| Formula | Symmetry | Theory | Mean electron effective mass [m_e] |
|---|---|---|---|
| Li7Co3Mn2O12 | C2/m | r2SCAN+U | 6.60 |
| C16H14Cl3N3O | P-1 | r2SCAN+rVV10 | 5.60 |
| GdBiO2I2 | P4mm | r2SCAN+rVV10 | 0.27 |
| TlCu(SeO4)2 | R-3 | r²SCAN | 4.90 |
| copper hydride (CuH) | P63mc | r²SCAN | 0.42 |
| C22H24O16Pr2 | P-1 | r2SCAN+rVV10 | 12.00 |
| Mn2VI6 | C2/m | r2SCAN+U+rVV10 | 1.40 |
| ordered FeAs1.5P0.5 | Pm | r²SCAN | 1.30 |
| CaIn2F8 | C2/m | r²SCAN | 0.59 |
| C8H10FN3O5 | P21 | r2SCAN+rVV10 | 7.20 |
| YAM (YAM) | - | r²SCAN | 0.51 |
| CaCrAmO4 | P-1 | r2SCAN+U | 24.00 |